cubic aluminum antimonide (F-43m, No. 216), recoil event initiated on the aluminum sublattice, E_PKA = 24.8 eV, single run, coordination 4 Sb, 144-atom box, 0 K, recoil angle ≈3° to [-1-1-1] and 68° to a PKA-to-neighbor bond vector, impact parameter b = 2.3 Å for Sb 4.6 Å ahead / r2SCAN molecular dynamics / excess potential energy over the defect-free crystal at t = 3.39 fs 0.54 eV / excess potential energy over the defect-free crystal at t = 5.1 fs 0.98 eV / excess potential energy over the defect-free crystal at t = 7.7 fs 1.58 eV / excess potential energy over the defect-free crystal at t = 11.21 fs 2.18 eV / excess potential energy over the defect-free crystal at t = 16.56 fs 3.05 eV / excess potential energy over the defect-free crystal at t = 23.91 fs 4.79 eV
InGaZnO4, recoiling O atom, layered, Ga/Zn-ordered structure, axes b < a < c, bonded to 1 Ga and 3 In, 182-atom cell at 0 K, kicked about 3° off [100], 62° from pointing at a bonded neighbour, on a line that passes 0.9 Å from the In atom 3.9 Å ahead, one trajectory after a recoil of 14.3 eV / r2SCAN molecular dynamics (remark: may be off, as a trajectory didn't conserve energy well; may depend on the k-points and the cell's size) / excess potential energy over the defect-free crystal at t = 2.57 fs 0.43 eV / excess potential energy over the defect-free crystal at t = 4.28 fs 1.04 eV / excess potential energy over the defect-free crystal at t = 6.02 fs 1.81 eV / excess potential energy over the defect-free crystal at t = 8.69 fs 3.09 eV / excess potential energy over the defect-free crystal at t = 12.46 fs 4.97 eV / excess potential energy over the defect-free crystal at t = 18.9 fs 7.78 eV
WSe2, recoiling W atom, 2H polytype, bonded to 6 Se, 150-atom cell at 0 K, at r2SCAN+rVV10's lattice, kicked along [0.69 0.31 -1 -0.51], 31° from pointing at a bonded neighbour, on a line that passes 1.3 Å from the Se atom 2.2 Å ahead, one trajectory after a recoil of 27.1 eV / r2SCAN molecular dynamics / excess potential energy over the defect-free crystal at t = 9.44 fs 3.06 eV / excess potential energy over the defect-free crystal at t = 14.01 fs 6.24 eV / excess potential energy over the defect-free crystal at t = 19.03 fs 9.18 eV / excess potential energy over the defect-free crystal at t = 28.01 fs 8.96 eV / excess potential energy over the defect-free crystal at t = 43.05 fs 8.89 eV / excess potential energy over the defect-free crystal at t = 62.54 fs 14.04 eV
cubic gallium(III) phosphide (F-43m, No. 216), recoil event initiated on the phosphorus sublattice, primary knock-on atom with 4 bonds to Ga, given 20.6 eV of kinetic energy along [-0.2 -1 -0.57], 29° from head-on with a bonded neighbor, aimed 1.1 Å wide of the Ga atom 2.1 Å ahead, one 144-atom simulation at 0 K / r2SCAN (remark: not checked against measurements; may be off, as a trajectory didn't conserve energy well) / excess potential energy ΔE_pot over the pristine lattice at the trajectory's highest-energy snapshot 17.17 eV